First-principles data

| compound | symmetry | case | method | remark | result |
|---|---|---|---|---|---|
| Rb4ZrSe4 | P-43m | +2% biaxial strain in the (110) plane, other dimensions held | PBEsol | - | effective mass of electrons 0.44 m_e |
| Ba₃Nb₂VO₉ | P3̄m1 | - | r²SCAN | - | theoretical band gap on the k-point mesh, which may exceed the true gap (0 if below 0.1 eV) 0.30 eV |
| CaMgZn4As4 | P2/m | -3.6% biaxial strain in the (001) plane, other dimensions held | r²SCAN | - | theoretical E_gap 0.15 eV |
| Y₃TaO₇ | Cmmm | at the lattice parameters of La₃TaO₇ | HSE06@PBE | - | theoretical Eg (direct) 5.146 eV |
| W₂Mo₂S₇Se | - | 2D form, biaxial in-plane strain ε = +1% | PBE | doubtful | IP 5.60 eV |
| Sn4S5Se3 | Cm | Cm order with 54% unlike pairs | PBE+D3 | doubtful: it includes the strain energy of another functional's geometry | ΔHf -0.44 eV/atom |
| ScGaN₂ | R3̄m | - | PBE | - | Hill-averaged shear modulus GH 91.45 GPa; modulus of elasticity (Hill average) 238.3 GPa; elastic constant C11 398.2 GPa; elastic constant C12 126.1 GPa; elastic constant C13 89.48 GPa |
| W₂PtSi₃ | Cm | - | r²SCAN | - | mass density 12.55 g/cm^3; average nearest-neighbor distance ⟨dNN⟩ 2.537 Å; a-axis length 8.536 Å; cell length b 3.111 Å; lattice constant c 6.969 Å; conventional unit-cell parameter β 112.4 deg |
| Fe₄CSi₃ | R3 | - | LDA | - | mass density 6.699 g/cm^3; average nearest-neighbor distance ⟨dNN⟩ 2.058 Å; a-axis length 6.239 Å; lattice constant c 7.052 Å; average of the 13 shortest interatomic distances from the C site 2.472 Å |
| IrVO3 | R3c | - | PBE | not the ground state | largest atomic spin magnetic moment 1.421 μ_B |
| Zn₂Sn₃O₈ | P6₃mc | - | rigid-ion Morse (force field) | - | atomic volume 12.0 Å³ per atom |
| GaAlBN₃ | P3m1 | - | LAK | - | theoretical E_gap 4.00 eV |